Computed values

orthorhombic Al$_2$Mg$_5$Sr (Immm) by DFT (r2SCAN) (remark: metallic, and in good metals electrons carry most of the heat) -> B/G 1.62, longitudinal speed of sound 5.72 km/s, transverse elastic wave velocity v$_t$ 3.33 km/s, average sound velocity 3.69 km/s, characteristic Debye temperature Θ 375 K, κ$_{ph}$,min 0.80 W m-1 K-1